Simulation summary

the elementary step WOF$_{4}$* → WOF$_{3}$* + F* on the Si termination of tetragonal WSi$_{2}$(112) at 12.1 nm⁻² O precoverage (1.24 nm² cell) was studied in rev-vdW-DF2 (remark: the barrier may be too high, as the path starts above the reactants' lowest state; the surface itself rearranges; the layer rearranges into a higher form than its reference, and a lower one may exist; may include a further rebuilding of the surface; DFT didn't follow the whole path; an earlier saddle may be higher), where its d(W–F) at the transition state for the bond being cleaved equals 2.44 Å, its abs(ν$_{imag}$) at the TS, rigid slab equals 53 1/cm, its net Bader charge of the adsorbate at the transition state equals -1.80 e and its zero-point energy contribution to the forward activation barrier equals -0.03 eV.